{"formula": "fluorinated monoclinic ZrO2(-111) surface at a F coverage of 18.0 nm⁻²", "case": "top Zr atom (originally bonded to 6 F; already out on the surface, 6.4 Å from its lattice site) carrying 1 I (the surface has 1 F fewer), in a rebuilt form of the surface, 1.33 nm² cell", "xc": "r2SCAN+rVV10", "remark": "the surface has many rebuilt forms, and lower ones may exist; the surface is metastable, as it has a lower form", "Bader charge of the Zr atom [e]": 2.67, "Zr atom outward displacement [Å]": 0.00, "length of the shortest bond between Zr and a surface atom [Å]": 2.20, "number of bonds still linking the Zr atom to the surface": 3}
{"formula": "β-ZrF4(100) bearing one additional ZrF4 unit", "case": "added Zr atom (originally bonded to 6 F) carrying 2 OH (the surface has 2 F fewer), 1.54 nm² cell", "xc": "r2SCAN+rVV10", "Bader charge of the Zr atom [e]": 2.83, "total Bader charge of the ligands [e]": -1.25, "Zr atom outward displacement [Å]": -0.28, "length of the shortest bond between Zr and a surface atom [Å]": 2.13, "number of bonds still linking the Zr atom to the surface": 3}
{"formula": "β-ZrF4(100)", "case": "top Zr atom (originally bonded to 6 F) carrying 4 OH (the surface has 4 F fewer), 1.54 nm² cell", "xc": "r2SCAN+rVV10", "Bader charge of the Zr atom [e]": 2.79, "total Bader charge of the ligands [e]": -2.54, "Zr atom outward displacement [Å]": 0.10, "length of the shortest bond between Zr and a surface atom [Å]": 2.10, "number of bonds still linking the Zr atom to the surface": 2}